crystal, symmetry, system, method, remark, result, lab value
cubic germanium(II) telluride(100) surface, -, thickness t = 12.0 Å, PBEsol, -, electron affinity 3.78 eV, "GeTe (R3m): electron affinity 4.2 eV (2e+20 carriers per cm³, from Al-Al2O3-GeTe junction, tunnelling)"
rhombohedral InAlO3(11-20) surface, No. 161, thickness t = 7.7 Å, PBE+D3, -, calculated smallest direct gap 1.833 eV, -
orthorhombic CaMg3H8, No. 71, "neutral missing magnesium atom (v_Mg) (site 1 of 2), 24-atom supercell, referenced to the pure elements", PBEsol, -, formation energy 4.85 eV, -
monoclinic lanthanum orthotantalate, No. 14, -, PBE0@PBE, -, calculated widest gap near the Fermi level 6.028 eV; calculated gap between filled and empty levels 6.028 eV, -
Al (aluminium), -, "(110) face, thickness t = 11.4 Å", WC, -, density of states within about 0.2 eV of the Fermi level 0.464 states/eV per atom, -
rhombohedral GaAlO3, No. 155, "zirconium substitutional on aluminum (Zr_Al), 1 out of 8", PBE, doubtful: it includes the strain energy of another functional's geometry, substitution energy 1.65 eV, -
trigonal NiAs2O6, No. 162, "neutral nickel-on-arsenic antisite defect (Ni_As), 27 atoms/cell", PBE, -, net spin moment of the cell 7.002 μB; largest spin moment on one atom 1.674 μB, -
monoclinic ordered Cd0.5Zn0.5Te(010) surface, No. 8, thickness t = 4.4 Å, HSE06@PBE, -, ionization energy 5.85 eV, -